| Crystal | Symmetry | System | Theory | Remark | Result |
|---|---|---|---|---|---|
| amorphous Si3N4 with 4.3 NH2 and 4.3 NH per nm² | - | reaction N-H* + Hf(NMe2)4 → N-Hf(NMe2)3* + HNMe2 (Hf(NMe2)4 = tetrakis(dimethylamido)hafnium) at a full inhibitor layer of butanoic acid (bound by nPrCOOH + NH2* → C4H7O2* + NH3; 4.3 per nm²), less one molecule per cell,, 1.16 nm² cell, gas at 10 Pa | transition-state theory on HSE06-D3(BJ)//r2SCAN+rVV10 | not checked against measurements; an unconfirmed saddle; its edge-sharing tetrahedra may be unusually reactive; one patch of a glass that a learned potential made; the separated products may be too high; the slab has a lower form; with estimated vibrations | log10 of the site-normalised net rate (s⁻¹) at 150 °C, parallel reactions not considered -24.1; log10 of the site-normalised net rate (s⁻¹) at 250 °C, parallel reactions not considered -20.8; log10 of the site-normalised net rate (s⁻¹) at 350 °C, parallel reactions not considered -18.5 |
| H interstitial in low-density amorphous InGaZnO4 (5.24 g/cm³) | - | charge +1, as a hydroxyl whose O is bonded to In at 2.07 Å, In at 2.11 Å, with the next O 2.0 Å from H | r²SCAN | a learned potential made the glass; this method's wavenumbers just missed their lab check | O-H stretching vibration wavenumber without anharmonic correction 3480 cm^-1; d(O–H) 0.978 Å; Bader net charge on hydrogen 0.61 e |
| the reaction Ta(NH2)(HI)I2* → Ta(NH2)I2* + HI* on N-terminated ε-TaN(10-11) | - | - | harmonic transition-state theory on r2SCAN+rVV10//rev-vdW-DF2 | the same calculation in rev-vdW-DF2 missed its lab check on barriers; the saddle is mainly another motion than the bond's breaking; further bonds break past the saddle | lg(k_fwd/s⁻¹) at 200 °C 12.1; lg(k_fwd/s⁻¹) at 300 °C 12.2; lg(k_fwd/s⁻¹) at 400 °C 12.3; log10 of the reverse reaction rate per site in s⁻¹ at unit coverages and 300 °C 6.3 |
| InAs | F-43m | slip by 1/2[1-10] on (111), in the shuffle set, under 3% compressive strain along the plane's normal, counting the work against that constant stress | PBEsol on r2SCAN geometries | not checked against measurements | unstable stacking fault energy γ_usf with relaxation only normal to the slip plane 724 mJ/m² |
| Gd-doped layered hexagonal Ga0.75Sc0.25N (8.33% of cation sites, layers held flat) | - | stress-free, one quasi-random Ga32Sc12Gd4N48 cell | r2SCAN+rVV10 | - | mean Bader net atomic charge on gallium 1.66 e; mean Bader net atomic charge on gadolinium 1.88 e; mean Bader net atomic charge on scandium 1.90 e; mean Bader net atomic charge on nitrogen -1.74 e |
| the gas-phase reaction Hf(MeCp)2(CH3)2 + SiH3OH → Hf(OSiH3)(MeCp)(CH3)2 + MeCpH | - | second reactant: a molecular model of a lone silanol, in its smallest model; surface modeled: silica; MeCpH: 1-methylcyclopentadiene | ωB97M-V//ωB97X-D3(BJ) | - | Eckart tunneling correction factor for the highest transition state at 100 °C 2.8; Eckart tunneling correction factor for the highest transition state at 200 °C 1.9; Eckart tunneling correction factor for the highest transition state at 300 °C 1.5; Eckart tunneling correction factor for the highest transition state at 400 °C 1.3 |
| an isolated pair of neutral He and La atoms | - | lowest electronic state found, relative to the separate atoms | scalar-relativistic ωB97M-V | not checked against measurements | potential energy of interaction with the atoms 2.4 Å apart 0.239 eV; potential energy of interaction with the atoms 2.6 Å apart 0.183 eV; potential energy of interaction with the atoms 2.8 Å apart 0.147 eV; potential energy of interaction with the atoms 3 Å apart 0.115 eV; potential energy of interaction with the atoms 3.25 Å apart 0.079 eV |
| substitutional nitrogen (N_O) with additional hydrogen near the a-HfO2/a-InGa3Zn2O8 heterointerface | - | 6.4 Å into the amorphous InGa3Zn2O8 from interface 1 | TASK | one site in one model; shallow levels aren't counted; the passivant doesn't stay bonded at the defect; includes a wider rearrangement of the stack; its depth differs with its charge | stable charge state at the VBM of amorphous InGa3Zn2O8 2 e; stable charge state with the Fermi level at the conduction band minimum of a-InGa3Zn2O8 0.00 e |
| hydrogenated amorphous silicon carbonitride (SiCN:H) with 39% H (modelled as Si36N22C28H54) | - | reaction Si-H + HCl → Si-Cl + H2 of one molecule with one Si-H bond, at one 1.49 Å bond picked as typical, with the attacked Si bonded to 1 H, 2 N and 1 C, and the leaving H to 1 Si | r2SCAN+rVV10 | not checked against measurements; the glass is a bond-switching model | energy of the pre-reaction complex relative to the gas-phase molecule and the bare glass -0.30 eV |
| heavily doped InGaZnO4 (R3m) in which 3.1×10²¹ titanium atoms per cm³ replace 25% of the zinc atoms | - | crystal with Ga and Zn in separate layers, periodic array of neutral dopants, at the undoped r2SCAN lattice, no spin-orbit coupling | r²SCAN | not checked against measurements; the band is ill-defined, so it's taken as rigid; dopant states pin the Fermi level, so the carrier count is an estimate | EF − E_CBM 1.837 eV |
| isolated neutral Hf–Os atom pair | - | lowest electronic state found, head-on collision, by centre-of-mass energy | scalar-relativistic Hartree-Fock | not checked against measurements | internuclear separation at closest approach for E = 300 eV 0.978 Å; internuclear separation at closest approach for E = 1000 eV 0.756 Å; internuclear separation at closest approach for E = 3000 eV 0.577 Å |
| a-In–Ga–Zn–O with cation ratio In:Ga:Zn = 4:2:3 | - | Zn atom (bonded to 5 O; 2.64 Å from the defect) at interstitial H (charge +1; as a hydroxyl; nearest metals Zn at 2.3 Å, In at 2.6 Å, In at 2.6 Å, Zn at 2.6 Å and In at 3.0 Å) | r²SCAN | not checked against measurements; a learned potential made the glass; the structure isn't a minimum in HSE06; includes a lasting rearrangement of the glass; without the cell's charged background, about 0.2 eV higher per unit of positive charge; with the core hole its sign may differ | initial-state Zn 1s binding energy relative to the average for zinc in the defect-free film -0.06 eV; Zn 1s BE shift (initial state only, same atom, defective minus pristine) -0.05 eV |
| gas-phase dissociation BiMe3 → BiMe2 + CH3 | - | - | CCSD(T)//ωB97X-D3(BJ) | not checked against measurements | energy required to break the bond at T = 0 K 2.14 eV |
| H2O on a Si(100)-(2×1) slab whose dimer atoms each carry one Br | - | coverage 0.85 per nm², intact | r2SCAN+rVV10 | - | O-H(ads)···Br hydrogen bond length (shortest, H···Br) 2.56 Å; maximum adsorption-induced O–H bond length change 0.009 Å |
| surface reaction SiHN(CH3)2_ads → N(CH3)2_ads + SiH_ads over Mo(110) | - | - | harmonic transition-state theory on r2SCAN+rVV10//rev-vdW-DF2 | the same calculation in rev-vdW-DF2 missed its lab check on barriers | lg(k_fwd/s⁻¹) at 200 °C 7.0; lg(k_fwd/s⁻¹) at 300 °C 7.9; lg(k_fwd/s⁻¹) at 400 °C 8.5; log10 of the reverse reaction rate per site in s⁻¹ at unit coverages and 300 °C 5.1 |
| (10-10)-cut slab of B4 (wurtzite, P63mc) AlN with 6 cationic layers and vacuum on both sides | - | 2×1 cell, with 3 H2O taken up on each face per 31 Å² cell | r2SCAN on r2SCAN+rVV10 geometries | not checked against measurements | ΔE vs. bulk WZ (P63mc) + free H2O at 0 K -279.8 meV per cation |